r²SCAN predicts that a Ga atom (bonded to 4 O; 3.54 Å from the defect) at an O vacancy holding one H (charge +1; as H on metal; the missing O was bonded to 1 In, 2 Ga and 1 Zn; nearest metals Zn at 2.0 Å, Ga at 2.2 Å, In at 2.3 Å, Zn at 3.3 Å and Ga at 3.4 Å) in amorphous InGaZnO4 (remark: not checked against measurements; a learned potential made the glass; includes a lasting rearrangement of the glass; without the cell's charged background, about 0.2 eV higher per unit of positive charge; with the core hole its sign may differ) has an initial-state Ga 1s binding-energy shift (relative to its element's mean in the defect-free film) of -0.21 eV and an initial-state Ga 1s binding-energy shift (relative to the same atom without the defect) of -0.07 eV.